At the hybrid DFT (HSE06) level, D022 VAl₃ (+1% biaxial strain in the (110) plane, other dimensions held) shows an average DOS within approximately ±0.2 eV of the Fermi level of 0.143 states/eV per atom, a strain energy of 3.082 meV per atom and an average in-plane stress (tensile positive) of 3.358 GPa.
At the r2SCAN+SOC level, ScIrGa₂ (space group No. 63) (at 4.5 GPa) shows an average DOS within approximately ±0.2 eV of the Fermi level of 0.522 states/eV per atom.
At the AM05 level, Zr2Ir (space group I4/mcm) shows an average DOS within approximately ±0.2 eV of the Fermi level of 1.189 states/eV per atom.
According to DFT (PBEsol), SrCuZnGa (space group No. 160) has an average DOS within approximately ±0.2 eV of the Fermi level of 0.585 states/eV per atom, an average electron speed at the Fermi level of 4.888 10⁵ m/s, a polycrystalline shear modulus in the Voigt-Reuss-Hill approximation of 25.97 GPa, an E_Hill of 67.13 GPa, a stiffness matrix element C11 of 125.6 GPa and a stiffness matrix element C12 of 45.44 GPa.
According to DFT (PBEsol), TiPdAl (space group No. 194) has an average DOS within approximately ±0.2 eV of the Fermi level of 0.704 states/eV per atom, an isotropically averaged Drude plasma energy of 4.463 eV, a Drude plasma frequency for light polarized in the basal plane of 2.841 eV, a Drude plasma energy ħω_p along the c axis of 6.605 eV, a ρ0λ averaged over transport directions of 10.51 10⁻¹⁶ Ω m² and a basal-plane ρλ of 23.18 10⁻¹⁶ Ω m².
At the DFT (r2SCAN) level, FePtNi (space group I4mm) (+1.6% biaxial strain in the (110) plane) shows an average DOS within approximately ±0.2 eV of the Fermi level of 0.696 states/eV per atom, an average electron speed at the Fermi level of 4.622 10⁵ m/s, a spin polarization near the Fermi level of -54.46 %, a maximum atom-resolved spin moment of 3.220 μ_B, a strain energy of 4.549 meV per atom and an average in-plane stress (tensile positive) of 3.350 GPa.
At the DFT (PBEsol) level, ScZrTi₂Bi₂ (space group No. 107) shows an average DOS within approximately ±0.2 eV of the Fermi level of 0.823 states/eV per atom, a polycrystalline shear modulus in the Voigt-Reuss-Hill approximation of 46.39 GPa, an E_Hill of 120.8 GPa, a stiffness matrix element C11 of 134.9 GPa, a stiffness matrix element C12 of 80.72 GPa and a stiffness matrix element C13 of 80.23 GPa.
According to BEEF-vdW, Ti5Mo (space group Cmmm) has an average DOS within approximately ±0.2 eV of the Fermi level of 1.518 states/eV per atom.
At the DFT (PBEsol) level, PdZn₃ (space group No. 139) shows an average DOS within approximately ±0.2 eV of the Fermi level of 0.213 states/eV per atom, an average electron speed at the Fermi level of 10.18 10⁵ m/s, an isotropically averaged Drude plasma energy of 7.041 eV, a Drude plasma frequency for light polarized in the basal plane of 7.739 eV, a Drude plasma energy ħω_p along the c axis of 5.379 eV and a ρ0λ averaged over transport directions of 10.92 10⁻¹⁶ Ω m².
According to HSE06+D3(BJ), ReMoS₃Te (space group No. 156) (at 3 GPa) has an average DOS within approximately ±0.2 eV of the Fermi level of 0.264 states/eV per atom.
At the revTPSS level, Cu₃Ni (space group No. 139) (on the lattice of Cu3Al) shows an average DOS within approximately ±0.2 eV of the Fermi level of 0.523 states/eV per atom, an average electron speed at the Fermi level of 4.948 10⁵ m/s and a maximum atom-resolved spin moment of 0.000 μ_B.
According to vdW-DF3-opt2, IrPtNiAl₃ (space group No. 99) has an average DOS within approximately ±0.2 eV of the Fermi level of 0.310 states/eV per atom.
According to r2SCAN+SOC, ZrPtNiGa (space group No. 187) has an average DOS within approximately ±0.2 eV of the Fermi level of 0.522 states/eV per atom.
At the LDA (VWN) level, MoPt2-type VNi₂ (+3% uniaxial strain along [001]) shows an average DOS within approximately ±0.2 eV of the Fermi level of 0.869 states/eV per atom and an average electron speed at the Fermi level of 3.342 10⁵ m/s.
At the DFT (PBEsol) level, MgZnSi (space group No. 216) (on the lattice of MgZnGa) shows an average DOS within approximately ±0.2 eV of the Fermi level of 0.189 states/eV per atom, an average electron speed at the Fermi level of 7.746 10⁵ m/s, an isotropically averaged Drude plasma energy of 3.972 eV and a ρ0λ averaged over transport directions of 24.86 10⁻¹⁶ Ω m².
According to DFT (r2SCAN), Ra₂LaMoO₆ (space group No. 225) (-0.5% biaxial strain in the (001) plane) has an average DOS within approximately ±0.2 eV of the Fermi level of 0.410 states/eV per atom, a strain energy of 0.731 meV per atom and an average in-plane stress (tensile positive) of -1.460 GPa.
At the r2SCAN+SOC level, Hf2AlSi2 (space group Immm) (+0.8% biaxial strain in the (010) plane) shows an average DOS within approximately ±0.2 eV of the Fermi level of 0.388 states/eV per atom, a strain energy of 1.774 meV per atom and an average in-plane stress (tensile positive) of 2.076 GPa.
According to rVV10, ZrV2S4Se2 (space group P-3m1) (-2.25% biaxial strain in the (0001) plane, other dimensions held) has an average DOS within approximately ±0.2 eV of the Fermi level of 0.395 states/eV per atom, a spin polarization near the Fermi level of 53.37 %, a maximum atom-resolved spin moment of 1.024 μ_B, a strain energy of 9.843 meV per atom and an average in-plane stress (tensile positive) of -3.516 GPa.
At the hybrid DFT (HSE06) level, W₂TiSiC₄ (space group No. 156) (+2% biaxial strain in the (0001) plane, other dimensions held) shows an average DOS within approximately ±0.2 eV of the Fermi level of 0.372 states/eV per atom, a strain energy of 14.86 meV per atom and an average in-plane stress (tensile positive) of 9.371 GPa.
At the DFT (r2SCAN) level, Nb₄V₂Mo₃ (space group No. 164) shows an average DOS within approximately ±0.2 eV of the Fermi level of 0.983 states/eV per atom.
At the vdW-DF-cx level, ScAlSi (space group I41md) shows an average DOS within approximately ±0.2 eV of the Fermi level of 0.213 states/eV per atom.
According to rVV10, SnSeTe (space group P-3m1) (remark: doubtful) has an average DOS within approximately ±0.2 eV of the Fermi level of 0.720 states/eV per atom.
According to v2-sregTM, WPt2 (space group Immm) (at 4 GPa) has an average DOS within approximately ±0.2 eV of the Fermi level of 0.551 states/eV per atom and an average electron speed at the Fermi level of 5.654 10⁵ m/s.
At the hybrid DFT (HSE06) level, ScAg2In (space group Fm-3m) shows an average DOS within approximately ±0.2 eV of the Fermi level of 0.300 states/eV per atom and an average electron speed at the Fermi level of 7.603 10⁵ m/s.
According to hybrid DFT (HSE06), CoAgTe₄ (space group No. 10) (at 1 GPa) has an average DOS within approximately ±0.2 eV of the Fermi level of 0.280 states/eV per atom.
According to hybrid DFT (HSE06), PtPd₂ (space group No. 164) (+2% biaxial strain in the (0001) plane) has an average DOS within approximately ±0.2 eV of the Fermi level of 1.170 states/eV per atom, an average electron speed at the Fermi level of 4.088 10⁵ m/s, a strain energy of 8.386 meV per atom and an average in-plane stress (tensile positive) of 4.624 GPa.
At the DFT (LDA) level, C40 VSi₂ (+2% biaxial strain in the (11-20) plane, other dimensions held) shows an average DOS within approximately ±0.2 eV of the Fermi level of 0.614 states/eV per atom, a strain energy of 15.09 meV per atom and an average in-plane stress (tensile positive) of 9.389 GPa.
At the DFT (PBEsol) level, Pd₄CuAl₃ (space group No. 123) shows an average DOS within approximately ±0.2 eV of the Fermi level of 0.360 states/eV per atom.
At the r2SCAN+D3(BJ)-ATM level, WTi₃C₄ (space group No. 187) shows an average DOS within approximately ±0.2 eV of the Fermi level of 0.797 states/eV per atom.
According to optB88-vdW, Ni7Ge (space group Fm-3m) (+1.2% biaxial strain in the (001) plane) has an average DOS within approximately ±0.2 eV of the Fermi level of 1.331 states/eV per atom, a spin polarization near the Fermi level of -61.45 % and a maximum atom-resolved spin moment of 0.509 μ_B.
At the MS1 level, fluorite-type PtAl₂ (space group No. 225) (+2.4% uniaxial strain along [111], other dimensions held) shows an average DOS within approximately ±0.2 eV of the Fermi level of 0.391 states/eV per atom, an average electron speed at the Fermi level of 10.04 10⁵ m/s, a strain energy of 6.474 meV per atom and an applied uniaxial stress (σ > 0 for tension) of 4.869 GPa.
According to DFT (PBEsol), Mn2Fe3 (space group Fmmm) (at 6 GPa) has an average DOS within approximately ±0.2 eV of the Fermi level of 1.324 states/eV per atom, a spin polarization near the Fermi level of 43.35 % and a maximum atom-resolved spin moment of 2.184 μ_B.